Benchmark for Ca5Al2Sb6 (Pbam)

Density
- calculated, r2SCAN+rVV10: 4.35 g/cm³
- calculated, HSE06+D3: 4.59 g/cm³
- calculated, HSE06 hybrid DFT: 4.29 g/cm³
- calculated, r2SCAN meta-GGA: 4.29 g/cm³
- experiment: 4.26 g/cm³ (Ca5Ga2As6 type, single crystal, directly measured density, not X-ray)
- experiment: 4.31 g/cm³ (theoretical density from unit cell)

Bulk modulus
- calculated, r2SCAN meta-GGA: 43 GPa
- calculated, r2SCAN+rVV10: 45 GPa
- experiment: 39.4 GPa (speed of sound)

Band gap
- calculated, GW (G0W0 from HSE06): 0.90 eV
- calculated, HSE06 hybrid DFT: 0.63 eV
- calculated, r2SCAN+rVV10: 0.37 eV
- calculated, r2SCAN meta-GGA: 0.39 eV
- calculated, G0W0 with spin-orbit coupling: 0.77 eV
- calculated, HSE06 with spin-orbit coupling: 0.55 eV
- calculated, HSE06+D3: 0.60 eV
- experiment: 0.65 eV (optical gap, Ca5Ga2As6 type, optical absorption)
- experiment: 0.5 eV

Shear modulus
- calculated, r2SCAN+rVV10: 28 GPa
- calculated, r2SCAN meta-GGA: 26 GPa
- experiment: 24.8 GPa (speed of sound)